DFT results

| Formula | Symmetry | System | Theory | Remark | Result |
|---|---|---|---|---|---|
| Al1 Bi4 Ga3 | P-43m, no. 215 | (110) surface | r²SCAN | - | E_surf 0.42 J/m2 |
| Ga1 N1 Ti1 V1 | P6_3mc, no. 186 | (10-10) surface | GGA-PBEsol | - | work function φ 3.93 eV |
| Li2 Ni1 O2 | P-3m1, no. 164 | - | r2SCAN+U | - | G-modulus 83 GPa; elastic modulus 206 GPa |
| Mg1 Sb4 Si2 Zn1 | I-4, no. 82 | - | r2SCAN's bands fitted to HSE06's (with spin-orbit coupling) | - | E_g of the adopted band structure in HSE06 with spin-orbit interaction 1.01 eV |
| Se2 Te1 Zn3 | Cc, no. 9 | - | r2SCANh | - | volume per atom 24.6 Å³ per atom |
| Ba4Au2O7 | P21/c | - | AMSET without the carriers' screening of phonons (r2SCAN's bands fitted to HSE06's, with spin-orbit coupling) | - | relative contribution of polar optical phonons to hole scattering in the pure crystal at 600 K 100 %; p-type power factor anisotropy at 600 K (AMSET, best-axis peak over worst-axis value at the same doping) 20.0; p-type PF_max (AMSET, best axis, 600 K) 1.7 μW/(cm K²); electrical conductivity σ computed with AMSET for 10¹⁹ cm⁻³ hole doping at 600 K 0.00 S/cm; μ_p from AMSET at 600 K and 10¹⁹ holes/cm³ 0.0 cm² V⁻¹ s⁻¹ |
| Nb1 S1 V2 | I-42m, no. 121 | double counting: fixed, bands: r2scan, kelvin: 600 | r2SCAN+DMFT at 600 K with a fixed double counting, paramagnetic, with an assumed rate for phonons | with mostly assumed scattering | DMFT-calculated specific electrical resistance at 600 K 122 μΩ cm; DFT+DMFT thermopower S(600 K) -6.8 μV/K |
| La3Cu2Ge4 | P-62m | - | r2SCAN, for the best-conducting or the mean polarisation | above a zero of ε1 at 0.56 eV that is too damped to count | energy of the lowest-lying plasmon mode for the most conducting or the mean polarization 13.46 eV |
| Hf5 N6 Nb1 | C2/m, no. 12 | - | r²SCAN | - | reflectance difference between polarizations at 555 nm 5 points |
| Co1 In8 Tm2 | P4/mmm, no. 123 | (112) surface, no spin | GGA-PBEsol | - | E_surf 0.99 J/m2 |
| Hf4 N4 Ta1 | I4/m, no. 87 | - | G0W0 from r2SCAN | - | excited-electron lifetime at 2 eV from one-shot GW 9.0 fs; inelastic mean free path (IMFP) of 2 eV electrons from G₀W₀ 4.8 nm; inelastic mean free path (IMFP) of 5 eV electrons from G₀W₀ 0.8 nm; quasihole lifetime at 2 eV from one-shot GW 4.8 fs; G0W0 hole inelastic mean free path at 2 eV 2.6 nm |
| stannite Cu2CdSiTe4 | - | - | DD-r2SCANH with spin-orbit coupling | - | DD-r²SCANH direct–fundamental gap difference E_g,dir − E_g 0.04 eV |
| Al2 Hf6 Ni1 | P-62m, no. 189 | (21-30) surface, no spin | r²SCAN | - | E_surf 2.11 J/m2 |
| Cu3 Zr4 | I4/mmm, no. 139 | (110) surface | r²SCAN | - | work function φ 3.72 eV |
| Ag1 Ga1 S3 Zn1 | Cm, no. 8 | - | r²SCAN | - | r2SCAN Boltzmann-transport lattice thermal conductivity κ_l along the best-conducting direction at room temperature 3.73 W/(m K) |
| PrGeO | R-3m | (01-12) surface | r²SCAN | - | E_surf 0.94 J/m2 |
| CuHg2InSe4 | Cm | - | Boltzmann equation in the hybrid HSE06 | k-mesh untested | κ_L,max/κ_L,min at room temperature (HSE06, BTE) 1.40; lowest principal lattice thermal conductivity (LTC) at room temperature from an HSE06 phonon BTE calculation 0.72 W/(m K); orientationally averaged κ_ph at room temperature from the BTE with HSE06 force constants 0.86 W/(m K) |
| Ba1 Ga2 Se4 | Cccm, no. 66 | - | r2SCAN+rVV10 | - | bulk modulus B 32 GPa |
| Cu1 Sc1 Se2 | R3m, no. 160 | - | r²SCAN | - | formation energy -1.28 eV/atom |
| Au1 Mg6 | Cmcm, no. 63 | (112) surface | r²SCAN | - | E_surf 0.87 J/m2 |
| TmMn6Sn6 | P6/mmm | (10-13) surface | r²SCAN | perhaps lowered by a distortion | E_surf 1.03 J/m2 |
| SrCuTeF | P4/nmm | - | r2SCAN+rVV10 | - | net magnetization 0.00 μB/atom |
| Cr3 O8 Zn3 | R-3m, no. 166 | - | r2SCAN+U | - | largest site-resolved magnetic moment 2.28 Bohr magnetons; magnetization 0.64 T; magnitude of the spin polarization at the Fermi level 100 %; energy advantage of parallel spin alignment over the best alternative arrangement 17 meV per magnetic atom |
| inverse spinel magnesium orthostannate | Imma, no. 74 | - | Boltzmann equation in r2SCAN | - | off-diagonal fraction κ_OD/κ_L at room temperature (BTE, r2SCAN) 1.57 %; ratio of maximum to minimum directional lattice thermal conductivity at room temperature from the Boltzmann transport equation with the r2SCAN functional 1.40; lowest principal lattice thermal conductivity at room temperature from the phonon Boltzmann equation with r2SCAN force constants 20.77 W/(m K); average relative linewidth ⟨Γ/ω⟩ at room temperature from the r2SCAN phonon Boltzmann equation 0.85 %; average lattice thermal conductivity at room temperature (r2SCAN) 23.84 W/(m K) |